According to PET-MAD-S 1.6+D3(BJ) (machine-learned potential), AuCd2GaS4 (I-42m) has a formation energy of -0.68 eV per atom.
According to rev-vdW-DF2, HfPtSSe3 (Cm) has a formation energy of -0.88 eV per atom.
According to PBEsol, ordered LaP0.5As0.5 (P4/mmm) has a formation energy of -1.54 eV per atom.
At the MACE-MPA-0 (machine-learned potential) level, BaMgCu5P2 (P4/mmm) shows a formation energy of -0.35 eV per atom.
According to mBEEF, Hf4Mo (C2/m) (remark: doubtful: it includes the strain energy of another functional's geometry) has a formation energy of 0.02 eV per atom.
At the SCAN level, Ti2SnN (P6_3/mmc) shows a formation energy of -1.20 eV per atom.
According to PBEsol, V3FeCo4 (I4/mmm) has a formation energy of -0.17 eV per atom.
At the PBEsol level, Fe7Ge (I4/mmm) shows a formation energy of 0.01 eV per atom.
According to PET-OMat-S (machine-learned potential), HfCo2Ga (P4_2/mmc) has a formation energy of -0.37 eV per atom.
According to rVV10, L12 Ni3Ge (Pm-3m) has a formation energy of -0.23 eV per atom. Experimentally, it has a formation enthalpy of -117 kJ/mol.
At the SevenNet-l3i5+D3(BJ) (machine-learned potential) level, Rb2LaInO4 (P2/m) shows a formation energy of -2.12 eV per atom.
At the LDA level, Li4CuBr5 (R3m) shows a formation energy of -1.66 eV per atom.
At the rVV10 level, NbWS2Se2 (P-3m1) shows a formation energy of -0.82 eV per atom.
At the r²SCAN+SOC level, Pt4SeS5Te2 (P1) (remark: doubtful: it includes the strain energy of another functional's geometry) shows a formation energy of -0.40 eV per atom.
According to r²SCAN+D3(BJ)-ATM, V2Al (Cmcm) has a formation energy of -0.20 eV per atom.
At the MACE-MPA-0 (machine-learned potential) level, BaYAgSe3 (Cmcm) shows a formation energy of -1.56 eV per atom.